Simulation summary

PBEsol+DMFT run on hexagonal close-packed titanium, (10-10) plane strained biaxially by +1.5% finished: calculated electronic band gap = 0.00 eV [lab value: unstrained Ti (P63/mmc): band gap 0 eV (a metal, no gap)]
HSE06 hybrid DFT run on KRbAg2O4 in Amm2, at 5 GPa finished: calculated electronic band gap = 2.33 eV
DFT-LDA run on AgPN2 in I-42d, under an applied pressure of 12 GPa finished: calculated electronic band gap = 2.34 eV
HSE06 hybrid DFT run on silver(III) oxide in Fdd2, (100) plane strained biaxially by -1% finished: calculated electronic band gap = 1.96 eV